Simulation summary

N dangling bond with three Ga back bonds close to the interface of Al2O3 on (0001) GaN, 1.1 Å into the GaN from interface 2, the N face, (000-1), of GaN against Al2O3, total charge 0, reaction: N-H → bare N + H on a nearby anion / RPBE (remark: one path at one site in one model; the end is hardly a minimum; not checked against measurements) / EFS − EIS: 2.01 eV
threefold-coordinated N with a dangling bond (bonded to three Ga) near Si3N4/GaN interfaces on polar GaN faces, 0.8 Å into the GaN from interface 2, the N face, (000-1), of GaN against Si3N4, total charge 0, reaction: N-H + H′2 → N-H′ + HH′ / RPBE (remark: one path at one site in one model; an end point may not be fully relaxed; the path dips below its start; not checked against measurements) / EFS − EIS: 0.00 eV
regular Ge-O bond near the interface of GeO2 on Ge(001), 1.4 Å into the amorphous GeO2 from interface 1, total charge 0, reaction: Ge-O + HF → Ge-F + H-O / RPBE (remark: one path at one site in one model; may include a change elsewhere in the stack; the bonds that change differ from those named; the reactants have a lower arrangement; not checked against measurements) / EFS − EIS: 0.15 eV
Ga DB (As_2O back-bonded) near Al2O3/GaAs(001) with Ga termination, 0.8 Å into the GaAs from interface 1, the upper cation-terminated (001) face of GaAs against Al2O3, total charge 0, reaction: Ga• + H2O → Ga-OH + H / RPBE (remark: one path at one site in one model; the released atom ends up bonded, not free; an end point may not be fully relaxed; the path dips below its start; the products have a lower arrangement; not checked against measurements) / EFS − EIS: 0.14 eV
a regular In-O bond near the interface of amorphous Al2O3 on amorphous In3GaZn2O8, 1.7 Å into the amorphous In3GaZn2O8 from interface 1, total charge 0, reaction: among the atoms of In-O + HF, a step that breaks In-O, Zn-O, O-Al and O-H and forms Ga-F, In-O, In-O and O-H / r2SCAN (remark: one path at one site in one model; not checked against measurements) / EFS − EIS: -0.91 eV
undercoordinated Ge atom (three bonds to Si, one dangling bond) near the boundary between SiO2 and the (001) surface of relaxed Si0.75Ge0.25, 0.5 Å into the Si0.75Ge0.25 from interface 2, total charge 0, reaction: Ge• + H2 → Ge-H + H / RPBE (remark: one path at one site in one model; the end was held apart, and is no minimum; the same calculation in HSE06 missed its lab check) / EFS − EIS: 1.62 eV
Si_2O≡Si dangling bond near the interface in Si(001)/SiO2/HfO2, 0.6 Å into the Si from interface 1, the upper (001) face of Si against SiO2, total charge 0, reaction: Si• + H2S → Si-SH + H / HSE06 (remark: one path at one site in one model; the released atom ends up bonded, not free; not checked against measurements) / EFS − EIS: -1.01 eV
nitrogen dangling bond with two Ga and one Al back-bond neighbors near the interface between Al2O3 and Al0.25Ga0.75N(0001), 1.1 Å into the Al0.25Ga0.75N from interface 2, the N face, (000-1), of Al0.25Ga0.75N against Al2O3, total charge 0, reaction: N• + H2 → N-H + H / LC-ωPBE (remark: one path at one site in one model; the start was held apart, and is no minimum; not checked against measurements) / EFS − EIS: -0.66 eV
host-network oxygen near the interface of a-InGaZnO4 covered by a-SiO2, 1.5 Å into the amorphous SiO2 from interface 2, total charge +1, reaction: among the atoms of O-H, a step that breaks Ga-O, Zn-O, Zn-O and O-H and forms Ga-O and O-H / HSE06 (remark: one path at one site in one model; an end point may not be fully relaxed; the path dips below its start; not checked against measurements) / EFS − EIS: 0.14 eV
trivalent silicon defect (neighbors: 2 Ge + 1 Si) near the interface of Si-lattice-matched strained Si0.75Ge0.25(001) with a HfO2-on-SiO2 dielectric, 0.6 Å into the Si0.75Ge0.25 from interface 4, the lower (001) face of Si0.75Ge0.25 against SiO2, total charge 0, reaction: Si-H + NH3 → Si-NH2 + H2 / r2SCAN+rVV10 (remark: one path at one site in one model; the bonds that change differ from those named; an end point may not be fully relaxed; the path dips below its end; not checked against measurements) / EFS − EIS: 0.15 eV
threefold-coordinated N with a dangling bond (bonded to three Ga) near SiO2/GaN interfaces on polar GaN faces, 0.9 Å into the GaN from interface 2, the N face, (000-1), of GaN against SiO2, total charge 0, reaction: N• + H2 → N-H + H / LC-ωPBE (remark: one path at one site in one model; not checked against measurements) / EFS − EIS: -0.56 eV
Si DB backed by three Si atoms near the Si(001)/Al2O3 interface, 0.9 Å into the Si from interface 1, the upper (001) face of Si against Al2O3, total charge 0, reaction: Si-H + H2O → Si-OH + H2 / r2SCAN+rVV10 (remark: one path at one site in one model; not checked against measurements) / EFS − EIS: -0.29 eV
near-interface oxygen vacancy in a-HfO2/a-InGa3Zn2O8, 0.1 Å into the amorphous HfO2 from interface 2, total charge +2, reaction: H in the O vacancy + H on a nearby anion → the vacancy + H2 / HISS (remark: one path at one site in one model; an end point may not be fully relaxed; the end is hardly a minimum; the reactants have a lower arrangement; not checked against measurements) / EFS − EIS: 0.47 eV
an N dangling bond (backed by two Ga and one Al) near the interface of Si3N4 on the polar faces of Al0.25Ga0.75N, 1.0 Å into the Al0.25Ga0.75N from interface 2, the N face, (000-1), of Al0.25Ga0.75N against Si3N4, total charge 0, reaction: N• + H2 → N-H + H / HISS (remark: one path at one site in one model; the dangling bond's spin starts on another atom; the bonds that change differ from those named; the released atom ends up bonded, not free; an end point may not be fully relaxed; the path dips below its start; the path dips below its end; not checked against measurements) / EFS − EIS: -0.45 eV
a regular Al-O bond near the interface of amorphous Al2O3 on amorphous InGaZnO4, 0.8 Å into the amorphous Al2O3 from interface 2, total charge 0, reaction: Al-O + H2 → Al-H + H-O / r2SCAN+rVV10 (remark: one path at one site in one model; not checked against measurements) / EFS − EIS: 0.56 eV
O₂Si≡Si• centre near the SiO2/Si(001) interface, model 2, 0.9 Å into the amorphous SiO2 from interface 1, total charge 0, reaction: Si• + HCl → Si-Cl + H / RPBE (remark: one path at one site in one model; not checked against measurements) / EFS − EIS: 0.37 eV